Compound, Symmetry, Case, Theory, Remark, Result
gamma-P3N5, -, (001)-plane biaxial strain: -2.4%, PBEsol+D3(BJ), -, E_strain 19.53 meV atom⁻¹; ⟨σ∥⟩ (tension positive) -15.07 GPa
hexagonal close-packed Rh, -, uniaxial [0001] strain of +1%, GFN1-xTB (tight binding), -, E_strain 0.506 meV atom⁻¹; uniaxial stress (tension positive) 1.362 GPa
ordered Hf0.5Zr0.5C, #166, (0001)-plane biaxial strain: +1%, PET-MAD-S 1.6 (machine-learned potential), -, E_strain 3.610 meV atom⁻¹; ⟨σ∥⟩ (tension positive) 4.464 GPa
Mn2HfSr3O9, #99, (001)-plane biaxial strain: -0.75%, PET-OMat-S (machine-learned potential), doubtful, E_strain 1.379 meV atom⁻¹; ⟨σ∥⟩ (tension positive) -2.364 GPa
Bi2Cd2AuAg, #160, "(0001) in-plane biaxial strain of +1%, no out-of-plane cell relaxation", SevenNet-l3i5 (machine-learned potential), -, E_strain 2.095 meV atom⁻¹; ⟨σ∥⟩ (tension positive) 1.244 GPa
ZnMg2O3, #164, uniaxial [0001] strain of +1%, SevenNet-0 (machine-learned potential), -, E_strain 0.723 meV atom⁻¹; uniaxial stress (tension positive) 2.376 GPa
BiNaS2, #141, "(001) in-plane biaxial strain of +2%, no out-of-plane cell relaxation", PET-MAD-S 1.6 (machine-learned potential), -, E_strain 8.789 meV atom⁻¹; ⟨σ∥⟩ (tension positive) 2.840 GPa
HfSi2O6, C222, -2.4% biaxial strain in the (100) plane, PET-OMat-S (machine-learned potential), -, E_strain 8.699 meV atom⁻¹; ⟨σ∥⟩ (tension positive) -3.363 GPa
stannite SnZnAg2S4, -, (100)-plane biaxial strain: +1.6%, PET-OMAD-S (machine-learned potential), -, E_strain 1.877 meV atom⁻¹; ⟨σ∥⟩ (tension positive) 0.823 GPa
Cd2HgS2Se, P3m1, -0.8% biaxial strain in the (0001) plane, DFT-PBE, -, E_strain 1.066 meV atom⁻¹; ⟨σ∥⟩ (tension positive) -0.696 GPa
CdBrI, -, "sheet, -0.8% biaxial strain in its plane", DFT-PBEsol, -, E_strain 1.009 meV atom⁻¹; mean normal membrane stress (tension positive) -0.310 N/m
ordered Ta0.5Nb0.5C, #166, uniaxial [0001] strain of +0.75%, MACE-MPA-0 (machine-learned potential), -, E_strain 0.823 meV atom⁻¹; uniaxial stress (tension positive) 3.108 GPa
YInAlN3, P3m1, -1% biaxial strain in the (0001) plane, MACE-MPA-0 (machine-learned potential), -, E_strain 2.737 meV atom⁻¹; ⟨σ∥⟩ (tension positive) -3.687 GPa
AlLiPI, #186, (0001)-plane biaxial strain: -1%, PET-MAD-S 1.6 (machine-learned potential), -, E_strain 0.959 meV atom⁻¹; ⟨σ∥⟩ (tension positive) -0.554 GPa
ordered TiPtGe0.5Si0.5, #31, uniaxial [010] strain of +0.5%, MACE-MPA-0 (machine-learned potential), -, E_strain 0.181 meV atom⁻¹; uniaxial stress (tension positive) 0.752 GPa
Sn2Au, #139, (001)-plane biaxial strain: -3.6%, PET-MAD-S 1.6 (machine-learned potential), -, E_strain 12.27 meV atom⁻¹; ⟨σ∥⟩ (tension positive) -2.281 GPa
WMoS3Se, P3m1, -1% biaxial strain in the (0001) plane, SevenNet-l3i5+D3(BJ) (machine-learned potential), -, E_strain 2.873 meV atom⁻¹; ⟨σ∥⟩ (tension positive) -2.602 GPa
ordered Zr0.5Ti0.5S2, #119, (110)-plane biaxial strain: +2%, PET-OMat-S (machine-learned potential), -, E_strain 3.358 meV atom⁻¹; ⟨σ∥⟩ (tension positive) 1.186 GPa
ordered In0.75Ga0.25Te, #97, (110)-plane biaxial strain: -3%, DFT-PBEsol, -, E_strain 13.13 meV atom⁻¹; ⟨σ∥⟩ (tension positive) -2.536 GPa
AlTi6SiC4, #187, (0001)-plane biaxial strain: -1.5%, MACE-MPA-0 (machine-learned potential), -, E_strain 7.972 meV atom⁻¹; ⟨σ∥⟩ (tension positive) -7.075 GPa
rhombohedral BiAlO3, R3c, "-3% biaxial strain in the (0001) plane, other dimensions held", CHGNet 0.3.0+D3(BJ) (machine-learned potential), -, E_strain 23.13 meV atom⁻¹; ⟨σ∥⟩ (tension positive) -13.53 GPa
W3Ge2Si4, #42, (010)-plane biaxial strain: -1.6%, PET-MAD-S 1.6 (machine-learned potential), -, E_strain 12.12 meV atom⁻¹; ⟨σ∥⟩ (tension positive) -8.982 GPa
MoHfSi2C4, #156, (0001)-plane biaxial strain: -3%, DFT-PBE, -, E_strain 27.76 meV atom⁻¹; ⟨σ∥⟩ (tension positive) -12.36 GPa
GeSnBr2I2, R3m, "+2.4% uniaxial strain along [1-100], other dimensions held", rev-vdW-DF2, -, E_strain 1.896 meV atom⁻¹; uniaxial stress (tension positive) 0.764 GPa